Simulation summary

Task: estimate the RPBE//rev-vdW-DF2 result for the reaction (CH3)3CNH2* + O* → CH3C(CH2)(CH3)NH2* + OH* on Ru(0001) (remark: not checked against measurements).
Answer: ΔE of reaction with adsorbates at infinite separation 0.73 eV

Task: estimate the rev-vdW-DF2 on r2SCAN+rVV10 geometries result for the reaction Hf-O + NH3 → Hf-NH2 + H-O of one molecule with one Hf-O bond in HfSiO$_4$ glass (mean over 3 typical bonds) (remark: the same calculation in r2SCAN+rVV10 missed its lab check on reaction energies; a learned potential made the glass; the search is unsure in glasses with a metal; at some sites the attacked bond doesn't fully break).
Answer: energy of reaction from the separated gas molecule and glass, negative when energetically favored 0.95 eV

Task: estimate the RPBE//rev-vdW-DF2 result for the reaction Ru(EtCp)* + H* → Ru* + EtCpH* on Al-terminated RuAl(100) (EtCpH: 1-ethylcyclopentadiene) (remark: this method puts whole depositions too far uphill).
Answer: ΔE of reaction with adsorbates at infinite separation 1.66 eV

Q: What does r2SCAN+rVV10 give for the reaction O-AlMe(OiPr)* → O-AlMe(OH)* + MeCH=CH2 (alkene elimination; following O-H* + AlMe2(OiPr) → O-AlMe(OiPr)* + CH4; the grafted Al is bonded to one O and one OH of the surface) on SiO$_2$(101) surface (α-cristobalite) bearing 4.9 OH/nm² as single silanols (1.63 nm² cell) (remark: not checked against measurements)?
A: The ΔE$_{rxn}$ (separated products) is 1.50 eV, the overall reaction energy to separated products, best site found is 0.94 eV, the reaction energy to the adsorbed products, before desorption is 0.96 eV and the desorption energy E$_{des}$ (gaseous product) is 0.54 eV.